Simulation summary

Calculations on YTl$_2$BiSeS$_3$ (Pm) with HSE06 hybrid DFT yield a calculated electronic band gap of 1.32 eV.

Calculations on Ga3AlP3N (Pmm2) with r2SCAN meta-GGA yield a unit-cell edge length a of 3.655 angstrom, a cell parameter along the b axis of 7.428 angstrom, a lattice parameter c of 5.152 angstrom, a crystal density of 4.072 g/cm^3 and a nearest-neighbor distance averaged over all atoms of 2.166 angstrom.

Calculations on magnesium hafnate (Cmcm) with r²SCAN+D3(BJ) yield a mean high-frequency relative permittivity of 3.995 and a mean long-wavelength refractive index of 1.999.

With HSE06 hybrid DFT, we obtain for LaMn2AlGaC (P4mm) (remark: doubtful) a volume of 16.8 Å³/atom.